Calculated properties

When the gas-phase reaction Te(tBu)2 + H2O → Te(tBu)(OH) + isobutane is calculated with ωB97M(2)//PBE0-D3(BJ) (remark: not checked against measurements; the barrier from the reactants' complex may be much higher), the enthalpy of activation, ΔH‡, at T = 298 K for a single step, with separated reactants as the zero of enthalpy is 241.3 kJ/mol.

When the gas-phase reaction SbH2(nPr) → SbH + C3H8 is calculated with CCSD(T)//PBE0-D3(BJ) (remark: not checked against measurements; the products need a change of spin), the Δ‡H at 298 K (one step) is 178.2 kJ/mol.

When Zn_Al at the Σ5(310)[001] STGB in RuAl (CsCl structure) (number of solute atoms per unit GB area = 1.18 nm⁻²) is calculated with PBEsol (remark: not checked against measurements), the segregation energy relative to the equivalent site in bulk RuAl (negative if bound), most stable site is -0.67 eV.

We ran r2SCAN on a Ge dangling bond (backed by two O and one Ge) with added F near the interface of GeO2 on Ge(001) (model 2) (z = 1.2 Å into amorphous GeO2, with z = 0 at interface 1) (remark: one site in one model; the site was built around H, so may be tight; a lower structure may be missing; not checked against measurements) and found that its binding energy referenced to interstitial fluorine 8.8 Å inside the germanium (positive when bound, Fermi level at the germanium valence band edge) is 2.10 eV, its energy released on capture of an interstitial F atom from 8.8 Å inside the Ge with the Fermi level midway between the VBM and CBM of Ge is 2.10 eV and its energy gained on trapping F from an interstitial site 8.8 Å deep in the Ge with EF at the bottom of the Ge conduction band is 2.02 eV.

We ran scalar-relativistic ωB97M-V on an isolated neutral O–Tl atom pair (lowest-energy state found, zero impact parameter, as a function of c.m. collision energy) (remark: not checked against measurements) and found that its minimum approach distance at an energy of 1000 eV is 0.502 Å and its minimum approach distance at an energy of 3000 eV is 0.3384 Å.

When the gas-phase ion-pair formation e⁻ + Ru(EtCp)Et(CO) → RuEt(CO)⁺ (rearranged) + EtCp⁻ + e⁻ is calculated with B2GP-PLYP-D3(BJ)//ωB97X-D3(BJ) (remark: not checked against measurements; a ground state's spin is unsure), the Eth (thermochemical, 0 K) is 9.71 eV.

When Re on Ni's site in Ni (space group Fm-3m) is calculated with RPBE (remark: this method missed its lab check), the formation energy relative to the unstrained crystal at -1.5% hydrostatic volume strain is 69 meV, the formation energy relative to the unstrained crystal at +1.5% hydrostatic volume strain is -63 meV, the strain-induced change in formation energy, (111) biaxial strain of -2% is 144 meV, the strain-induced change in formation energy, (111) biaxial strain of +2% is -105 meV, the change in defect formation energy at -1% strain under uniaxial stress along [100] is 13 meV and the change in defect formation energy at +1% strain under uniaxial stress along [100] is -12 meV.

We ran r2SCAN+rVV10 on the reaction SiH2Cl2(g) → SiHCl2* + H* (dissociative adsorption) at the two atoms of one dimer (bare Si and bare Si) on 2×1-reconstructed Si(001), otherwise Br-terminated (in-plane supercell area 2.36 nm²) and found that its bond distance of the new Si-Si bond in the product state is 2.36 Å and its product-state bond length of the newly formed H–Si bond is 1.49 Å.

We ran PBEsol on HSE06 geometries on a gallium dopant on a silicon site (GaSi) in α-quartz SiO2 (charge +1, spin 1, about C1 symmetry, nucleus: Ga with 4 O at 1.74 to 1.93 Å, part of the defect, 1.89 Å from the atom with the most spin) (remark: HSE06, which gave the structure, may spread the hole too far) and found that its e²qQ/h for ⁶⁹Ga is -44.7 MHz and its ∫(ρ↑ − ρ↓) dV over the atom's Voronoi cell is -0.009 electrons.

We ran rev-vdW-DF2 on SiH2Cl on the Si-terminated (111) surface of CoSi2 and found that its shortest interfacial Si–Co bond, adsorbate Si to surface Co is 2.35 Å, its d_min(Si_ads-Si_surf) is 2.82 Å, its adsorbate Si–H bond length is 1.50 Å and its adsorbate Si–Cl bond length is 2.12 Å.

When Mg-doped m-HfO2 (P21/c), 3.12 cat% Mg, with 1.56% compensating O vacancies (Hf31MgO63 SQS supercell, one configuration, matched to the polar phase's (001) plane at +1% biaxial strain, own lowest-energy orientation) is calculated with LDA (remark: not checked against measurements), the calculated E_gap (counting any defect levels) is 3.95 eV.

When the hcp Ru(0001) / L12 Al3Lu(111) junction (lower crystal first, 13:3 ratio of surface cells, max. strain 2.3%, 16° between close-packed directions of adjacent crystals) is calculated with PBEsol + Landauer transport (remark: the same calculation in r2SCAN missed its lab check on sharp joins of pure metals; an idealized interface), the ASR (area-specific resistance) is 1.59 fΩ m², the electron reflection coefficient R (mean), bottom Ru side incidence is 78.2 %, the mean R for electrons entering the interface from the upper Al3Lu is 36.4 % and the area-normalised Landauer conductance, G/A is 0.3611 ×10¹⁵ S/m².

We ran PBE0-D3(BJ) on gaseous YCp2(OH) and found that its shortest Y-C distance, centre to ligand is 2.633 Å, its longest Y–C coordination distance at the Y center is 2.657 Å, its Y-O bond length (central atom to ligand) is 2.019 Å, its IAO atomic charge at the Y center is 1.32 e and its Bader partial charge on the Y centre is 2.06 e.

When the transition state of the gas-phase protolysis WH2Cp2 + CH3OH → WH(CH3O)Cp2 + H2 (via the spin-singlet route) is calculated with ωB97X-D3(BJ), the bond-breaking W···H distance is 2.39 Å, the Mayer bond order (MBO) of the W–H bond being broken is 0.38, the bond-breaking H···O distance is 1.22 Å, the Mayer bond order (MBO) of the H–O bond being broken is 0.38, the forming W–O bond length is 2.58 Å and the BO_Mayer(W–O) of the forming bond is 0.32.

We ran scalar-relativistic CCSD(T) on an isolated neutral Mn–Os atom pair (zero of energy at infinitely separated atoms, lowest electronic state obtained) (remark: not checked against measurements; lacks spin-orbit coupling, which matters here) and found that its interatomic potential energy U(r) at r = 1 Å is 133.8 eV, its interatomic potential energy U(r) at r = 1.1 Å is 79.02 eV, its interatomic potential energy U(r) at r = 1.2 Å is 45.97 eV, its interatomic potential energy U(r) at r = 1.3 Å is 26.23 eV, its interatomic potential energy U(r) at r = 1.4 Å is 14.67 eV and its interatomic potential energy U(r) at r = 1.8 Å is 1.166 eV.

When gaseous MoCp(CO)3 is calculated with ωB97X-D3(BJ), the molecular dipole moment is 3.56 D.